Simulation summary

Compound, Symmetry, System, Functional, Remark, γ_surf [J/m²]
Ti8Ta, I4/mmm, "(100) surface, 8.7 Å film", EAM (force field), -, 1.48
AlSiCN, P3m1, "(11-20) surface, 10.8 Å film", HSE06, -, 2.64
As1 Cu1 S1 Si1(11-20) surface, #160, 9.4-Å-thick slab, r²SCAN+SOC, doubtful: it includes the strain energy of another functional's geometry, 0.64
In3BiTe, P21/m, "(010) surface, 9.4 Å film", HSE06, doubtful: it includes the strain energy of another functional's geometry, 0.15
MgHgZnTe3, Cm, "(010) surface, 6.7 Å film", SevenNet-0 (machine-learned potential), -, 0.22
Cd2OS, Cmc21, "(110) surface, 10.5 Å film", AM05, doubtful: it includes the strain energy of another functional's geometry, 0.59
PtCu4Ga, P-3m1, "(11-20) surface, 6.2 Å film", MACE-MPA-0 (machine-learned potential), -, 1.10
calcium silver zinc fluoride CaAg2ZnF8, #12, "(010)-oriented surface, 3.4-Å-thick slab", LDA, doubtful: it includes the strain energy of another functional's geometry, 0.45
SrCo2Ga2, I4/mmm, "(100) surface, 8.3 Å film", HISS, doubtful: it includes the strain energy of another functional's geometry, -0.38
platinum silicide PtSi2, #58, "(001)-oriented surface, 12.5-Å-thick slab", PBEsol, -, 1.51
ScZrRuCo, F-43m, "(110) surface, 8.9 Å film", PET-OMat-S (machine-learned potential), -, 1.73
TiNi8 intermetallic, #139, "(100)-oriented surface, 7.4-Å-thick slab", r2SCAN, -, 2.64